Compound	Space group	Case	Method	Remark	Result	expt.
Fe<sub>2</sub>Co<sub>2</sub>PtNi	Amm2	-	DFT (PBEsol)	-	net magnetization 1.58 μB per atom	-
NiCuAl	Imm2	-	DFT (PBE)	-	mean density of states in a window of roughly ±0.2 eV centred on E<sub>F</sub> 0.474 states/eV per atom; Fermi-surface average of v<sub>F</sub> 6.218 10⁵ m/s; Voigt–Reuss–Hill shear modulus 45.86 GPa; E<sub>VRH</sub> 124.6 GPa; Poisson's ratio (Voigt–Reuss–Hill average) 0.359; isotropic aggregate V<sub>P</sub> 5.547 km s⁻¹	-
(10-10)-oriented 4H-silicon carbide surface	-	10.7 Å film, hydrogen-capped	HSE06@PBE	-	theoretical band gap 3.57 eV	bulk SiC (4H, P63mc): band gap 3.23 eV (indirect)
titanium orthosilicate	F-43m	point defect Ti<sub>i</sub><sup>×</sup>, 24-atom cell	DFT (PBEsol)	-	net spin magnetic moment per cell 2 Bohr magnetons; maximum atom-resolved spin moment 1.273 Bohr magnetons	-
(110)-oriented yttrium platinum antimonide surface	F-43m	11.5 Å film	r2SCAN meta-GGA	-	mean nearest-neighbour distance 2.771 Å; film thickness (nucleus to nucleus) 9.580 Å; shortest interatomic distance 2.677 Å	-
In<sub>5</sub>GaTe<sub>5</sub>Se	-	2D slab	DFT (PBE)	-	VBM depth below vacuum 5.47 eV	-
Pb<sub>2</sub>AlTaO<sub>6</sub>	Fm-3m	-	r2SCAN meta-GGA	-	volume per atom 12.1 Å3/atom	-
(10-10)-oriented Zr<sub>2</sub>VN<sub>3</sub> surface	P-3m1	8.1 Å film	DFT (PBE)	doubtful	workfunction 2.86 eV	-